Computed values

Q: What does RPBE//rev-vdW-DF2 give for CH₃C(CH₂)CCH on CsCl-type RuSi(110) terminated by both Ru and Si (remark: the same calculation in rev-vdW-DF2 missed its lab check on binding energies)?
A: The harmonic free energy of adsorption at 10 Pa (200 °C) is 0.58 eV, the harmonic free energy of adsorption at 10 Pa (300 °C) is 0.90 eV and the harmonic free energy of adsorption at 10 Pa (400 °C) is 1.22 eV.

Task: estimate the r2SCAN+rVV10//rev-vdW-DF2 result for H2 adsorbed on Ru(0001) (remark: the same calculation in rev-vdW-DF2 missed its lab check on binding energies).
Answer: harmonic free energy of adsorption at 10 Pa (200 °C) 0.24 eV, harmonic free energy of adsorption at 10 Pa (300 °C) 0.43 eV and harmonic free energy of adsorption at 10 Pa (400 °C) 0.62 eV

Q: What does rev-vdW-DF2 give for SiF₄ on Si/Ti-terminated Ti₅Si₃(0001) (remark: this method missed its lab check on binding energies; the program warned about an electronic state)?
A: The harmonic free energy of adsorption at 10 Pa (200 °C) is -0.25 eV, the harmonic free energy of adsorption at 10 Pa (300 °C) is 0.00 eV and the harmonic free energy of adsorption at 10 Pa (400 °C) is 0.24 eV.

Q: What does optB88-vdW//rev-vdW-DF2 give for iPr-dad adsorbed on Al/Co-terminated CoAl(110) (iPr-dad: 1,4-diisopropyl-1,4-diazabutadiene) (remark: the same calculation in rev-vdW-DF2 missed its lab check on binding energies)?
A: The harmonic free energy of adsorption at 10 Pa (200 °C) is -1.64 eV, the harmonic free energy of adsorption at 10 Pa (300 °C) is -1.31 eV and the harmonic free energy of adsorption at 10 Pa (400 °C) is -0.99 eV.

Q: What does RPBE//rev-vdW-DF2 give for cyclo-C(CHCH₂)CHCHCHCHCH_ads at the Mo(321) surface (remark: the same calculation in rev-vdW-DF2 missed its lab check on binding energies)?
A: The harmonic free energy of adsorption at 10 Pa (200 °C) is -0.49 eV, the harmonic free energy of adsorption at 10 Pa (300 °C) is -0.17 eV and the harmonic free energy of adsorption at 10 Pa (400 °C) is 0.14 eV.

Task: estimate the RPBE//rev-vdW-DF2 result for MoOCl3 adsorbed on Mo/N-terminated β-Mo2N(001) (remark: the same calculation in rev-vdW-DF2 missed its lab check on binding energies).
Answer: harmonic free energy of adsorption at 10 Pa (200 °C) -2.06 eV, harmonic free energy of adsorption at 10 Pa (300 °C) -1.73 eV and harmonic free energy of adsorption at 10 Pa (400 °C) -1.41 eV

Task: estimate the rev-vdW-DF2 result for atomic Cl adsorbed on Si-terminated hexagonal MoSi2(10-11) (remark: this method missed its lab check on binding energies).
Answer: harmonic free energy of adsorption at 10 Pa (200 °C) -2.58 eV, harmonic free energy of adsorption at 10 Pa (300 °C) -2.37 eV and harmonic free energy of adsorption at 10 Pa (400 °C) -2.16 eV

Task: estimate the rev-vdW-DF2 result for C₂H₆ on Al-terminated RuAl(100) (remark: this method missed its lab check on binding energies).
Answer: harmonic free energy of adsorption at 10 Pa (200 °C) 0.72 eV, harmonic free energy of adsorption at 10 Pa (300 °C) 0.90 eV and harmonic free energy of adsorption at 10 Pa (400 °C) 1.08 eV

Q: What does r2SCAN+rVV10//rev-vdW-DF2 give for AlCl₃ adsorbed on the Ir(111) surface (remark: the same calculation in rev-vdW-DF2 missed its lab check on binding energies)?
A: The harmonic free energy of adsorption at 10 Pa (200 °C) is -1.18 eV, the harmonic free energy of adsorption at 10 Pa (300 °C) is -0.93 eV and the harmonic free energy of adsorption at 10 Pa (400 °C) is -0.68 eV.

Q: What does r2SCAN+rVV10//rev-vdW-DF2 give for SiI₃CH₂CHCH₂ on Si-terminated CoSi₂(111) (remark: the same calculation in rev-vdW-DF2 missed its lab check on binding energies)?
A: The harmonic free energy of adsorption at 10 Pa (200 °C) is 0.34 eV, the harmonic free energy of adsorption at 10 Pa (300 °C) is 0.66 eV and the harmonic free energy of adsorption at 10 Pa (400 °C) is 0.99 eV.

Task: estimate the r2SCAN+rVV10//rev-vdW-DF2 result for CHCOH adsorbed on Rh(111) (remark: the same calculation in rev-vdW-DF2 missed its lab check on binding energies; the slab's lower magnetic state isn't used).
Answer: harmonic free energy of adsorption at 10 Pa (200 °C) -2.44 eV, harmonic free energy of adsorption at 10 Pa (300 °C) -2.17 eV and harmonic free energy of adsorption at 10 Pa (400 °C) -1.89 eV

Task: estimate the RPBE//rev-vdW-DF2 result for a CO surface species on ScSi(010) with Sc and Si in the topmost layer (axis lengths c < a < b) (remark: the same calculation in rev-vdW-DF2 missed its lab check on binding energies; the program warned about an electronic state).
Answer: harmonic free energy of adsorption at 10 Pa (200 °C) 0.02 eV, harmonic free energy of adsorption at 10 Pa (300 °C) 0.26 eV and harmonic free energy of adsorption at 10 Pa (400 °C) 0.50 eV

Q: What does rev-vdW-DF2 give for CH₃F adsorbed at the Al-terminated γ-TiAl(110) surface (remark: this method missed its lab check on binding energies)?
A: The harmonic free energy of adsorption at 10 Pa (200 °C) is 0.76 eV, the harmonic free energy of adsorption at 10 Pa (300 °C) is 0.96 eV and the harmonic free energy of adsorption at 10 Pa (400 °C) is 1.15 eV.

Q: What does RPBE//rev-vdW-DF2 give for atomic F adsorbed on Ni/Si-terminated NiSi(010) (axes b < a < c) (remark: the same calculation in rev-vdW-DF2 missed its lab check on binding energies)?
A: The harmonic free energy of adsorption at 10 Pa (200 °C) is -3.97 eV, the harmonic free energy of adsorption at 10 Pa (300 °C) is -3.76 eV and the harmonic free energy of adsorption at 10 Pa (400 °C) is -3.55 eV.

Q: What does r2SCAN+rVV10//rev-vdW-DF2 give for AlH(CH₃)I on Al-terminated Al₃Ta(110) (remark: the same calculation in rev-vdW-DF2 missed its lab check on binding energies)?
A: The harmonic free energy of adsorption at 10 Pa (200 °C) is -0.94 eV, the harmonic free energy of adsorption at 10 Pa (300 °C) is -0.66 eV and the harmonic free energy of adsorption at 10 Pa (400 °C) is -0.39 eV.

Q: What does r2SCAN+rVV10//rev-vdW-DF2 give for CpH adsorbed on Si-terminated NbSi2(10-12) (remark: the same calculation in rev-vdW-DF2 missed its lab check on binding energies)?
A: The harmonic free energy of adsorption at 10 Pa (200 °C) is -0.20 eV, the harmonic free energy of adsorption at 10 Pa (300 °C) is 0.09 eV and the harmonic free energy of adsorption at 10 Pa (400 °C) is 0.37 eV.

Q: What does optB88-vdW//rev-vdW-DF2 give for HCN adsorbed on Si-terminated Mo5Si3(110) (remark: the same calculation in rev-vdW-DF2 missed its lab check on binding energies)?
A: The harmonic free energy of adsorption at 10 Pa (200 °C) is -0.32 eV, the harmonic free energy of adsorption at 10 Pa (300 °C) is -0.07 eV and the harmonic free energy of adsorption at 10 Pa (400 °C) is 0.19 eV.

Task: estimate the rev-vdW-DF2 result for N(CH₃)₃ on Al/Ni-terminated NiAl(110) (remark: this method missed its lab check on binding energies).
Answer: harmonic free energy of adsorption at 10 Pa (200 °C) 0.28 eV, harmonic free energy of adsorption at 10 Pa (300 °C) 0.53 eV and harmonic free energy of adsorption at 10 Pa (400 °C) 0.78 eV

Task: estimate the r2SCAN+rVV10//rev-vdW-DF2 result for CH3CHNCH3 adsorbed on Al/Rh-terminated RhAl(110) (remark: the same calculation in rev-vdW-DF2 missed its lab check on binding energies).
Answer: harmonic free energy of adsorption at 10 Pa (200 °C) 0.12 eV, harmonic free energy of adsorption at 10 Pa (300 °C) 0.41 eV and harmonic free energy of adsorption at 10 Pa (400 °C) 0.69 eV

Q: What does RPBE//rev-vdW-DF2 give for CH2NH adsorbed on Al-terminated Al3Ti(110) (remark: the same calculation in rev-vdW-DF2 missed its lab check on binding energies)?
A: The harmonic free energy of adsorption at 10 Pa (200 °C) is 0.53 eV, the harmonic free energy of adsorption at 10 Pa (300 °C) is 0.80 eV and the harmonic free energy of adsorption at 10 Pa (400 °C) is 1.07 eV.

Task: estimate the optB88-vdW//rev-vdW-DF2 result for HI adsorbed on Si-terminated ZrSi2(021) (axes c < a < b) (remark: the same calculation in rev-vdW-DF2 missed its lab check on binding energies).
Answer: harmonic free energy of adsorption at 10 Pa (200 °C) 0.58 eV, harmonic free energy of adsorption at 10 Pa (300 °C) 0.80 eV and harmonic free energy of adsorption at 10 Pa (400 °C) 1.02 eV

Task: estimate the r2SCAN+rVV10//rev-vdW-DF2 result for SiCl₃I adsorbed on C54-TiSi₂(111) with Si termination (remark: the same calculation in rev-vdW-DF2 missed its lab check on binding energies).
Answer: harmonic free energy of adsorption at 10 Pa (200 °C) 0.82 eV, harmonic free energy of adsorption at 10 Pa (300 °C) 1.07 eV and harmonic free energy of adsorption at 10 Pa (400 °C) 1.32 eV

Q: What does optB88-vdW//rev-vdW-DF2 give for W(C6H6)2 adsorbed on W(110) (remark: the same calculation in rev-vdW-DF2 missed its lab check on binding energies)?
A: The harmonic free energy of adsorption at 10 Pa (200 °C) is -0.58 eV, the harmonic free energy of adsorption at 10 Pa (300 °C) is -0.33 eV and the harmonic free energy of adsorption at 10 Pa (400 °C) is -0.09 eV.

Task: estimate the rev-vdW-DF2 result for CH₃NH₂ on Si-terminated Mo₃Si(110) (remark: this method missed its lab check on binding energies).
Answer: harmonic free energy of adsorption at 10 Pa (200 °C) 0.02 eV, harmonic free energy of adsorption at 10 Pa (300 °C) 0.27 eV and harmonic free energy of adsorption at 10 Pa (400 °C) 0.52 eV

Q: What does r2SCAN+rVV10//rev-vdW-DF2 give for AlH(CH₃)I on the Al-terminated (001) surface of θ-phase CuAl₂ (remark: the same calculation in rev-vdW-DF2 missed its lab check on binding energies)?
A: The harmonic free energy of adsorption at 10 Pa (200 °C) is -0.71 eV, the harmonic free energy of adsorption at 10 Pa (300 °C) is -0.44 eV and the harmonic free energy of adsorption at 10 Pa (400 °C) is -0.17 eV.

Task: estimate the rev-vdW-DF2 result for CO on Al/Ir-terminated IrAl(110) (remark: this method missed its lab check on binding energies).
Answer: harmonic free energy of adsorption at 10 Pa (200 °C) -1.02 eV, harmonic free energy of adsorption at 10 Pa (300 °C) -0.79 eV and harmonic free energy of adsorption at 10 Pa (400 °C) -0.56 eV

Q: What does r2SCAN+rVV10//rev-vdW-DF2 give for HCHO on the Si-terminated PtSi(011) surface (axes b < a < c) (remark: the same calculation in rev-vdW-DF2 missed its lab check on binding energies)?
A: The harmonic free energy of adsorption at 10 Pa (200 °C) is -1.02 eV, the harmonic free energy of adsorption at 10 Pa (300 °C) is -0.76 eV and the harmonic free energy of adsorption at 10 Pa (400 °C) is -0.50 eV.

Q: What does RPBE//rev-vdW-DF2 give for C₂H₂ on the Si-terminated IrSi(011) surface (axes b < a < c) (remark: the same calculation in rev-vdW-DF2 missed its lab check on binding energies)?
A: The harmonic free energy of adsorption at 10 Pa (200 °C) is -0.26 eV, the harmonic free energy of adsorption at 10 Pa (300 °C) is 0.01 eV and the harmonic free energy of adsorption at 10 Pa (400 °C) is 0.27 eV.

Task: estimate the rev-vdW-DF2 result for SiCl₃N(C(CH₃)(NCH₃))(CH₃)/δ-Ni₂Si(100) (Ni-terminated, cell axes b < a < c) (remark: this method missed its lab check on binding energies; a lower, chelated state may have been missed; some starts fell apart, so it may be short-lived).
Answer: harmonic free energy of adsorption at 10 Pa (200 °C) 0.09 eV, harmonic free energy of adsorption at 10 Pa (300 °C) 0.40 eV and harmonic free energy of adsorption at 10 Pa (400 °C) 0.71 eV

Q: What does optB88-vdW//rev-vdW-DF2 give for cyclo[CH(SiI3)CHCHCHCH] adsorbed on Si-terminated TaSi2(10-12) (remark: the same calculation in rev-vdW-DF2 missed its lab check on binding energies)?
A: The harmonic free energy of adsorption at 10 Pa (200 °C) is 0.12 eV, the harmonic free energy of adsorption at 10 Pa (300 °C) is 0.45 eV and the harmonic free energy of adsorption at 10 Pa (400 °C) is 0.78 eV.

Task: estimate the r2SCAN+rVV10//rev-vdW-DF2 result for SiBr₃Cl on Si-terminated tetragonal WSi₂(112) (remark: the same calculation in rev-vdW-DF2 missed its lab check on binding energies).
Answer: harmonic free energy of adsorption at 10 Pa (200 °C) 0.78 eV, harmonic free energy of adsorption at 10 Pa (300 °C) 1.03 eV and harmonic free energy of adsorption at 10 Pa (400 °C) 1.29 eV

Task: estimate the optB88-vdW//rev-vdW-DF2 result for SiH₃CH₃ on Si-terminated RhSi(011) in the MnP structure, indexed with b < a < c (remark: the same calculation in rev-vdW-DF2 missed its lab check on binding energies).
Answer: harmonic free energy of adsorption at 10 Pa (200 °C) 0.66 eV, harmonic free energy of adsorption at 10 Pa (300 °C) 0.89 eV and harmonic free energy of adsorption at 10 Pa (400 °C) 1.11 eV